Computed values

DFT (r2SCAN) gives Al(As) in Sc4GeAsTe2 (P2/m, monoclinic) (site fraction 1/4) a substitution energy of 3.50 eV. SCAN+rVV10 gives Mg(Cu) in CuAl2O4 (I41/amd, tetragonal) (site fraction 1/4) (remark: doubtful: it includes the strain energy of another functional's geometry) a substitution energy of -5.46 eV. DFT-PBEsol gives Cu(Co) (site 2 of 2) in Co3NiAl4 (P4/mmm, tetragonal) (site fraction 1/12) a substitution energy of 0.83 eV. vdW-DF3-opt2 gives Cd(Sn) in Cu5Sn (F-43m, cubic) (site fraction 1/4) (remark: doubtful: it includes the strain energy of another functional's geometry) a substitution energy of 0.10 eV. DFT-PBEsol gives Hf(Zr) (8-fold site) in Zr5Pt3 (P63/mcm, hexagonal) (site fraction 1/20) a substitution energy of -0.01 eV. r2SCAN+D3(BJ)-ATM gives Se(O) (site 1 of 2) in hexagonal BaTiO3 (P63/mmc, hexagonal) (site fraction 1/18) a substitution energy of 4.79 eV. vdW-DF3-opt2 predicts that Zn substituting for Mg in Mg2Ag5Cu (Pbam) (1 in 8) (remark: doubtful: it includes the strain energy of another functional's geometry) has a substitution energy of 0.51 eV. r2SCAN+rVV10 gives Pb substituting for Sn in TiCoSn (Pnma) (1 in 8) (remark: doubtful: it includes the strain energy of another functional's geometry) a substitution energy of 0.81 eV.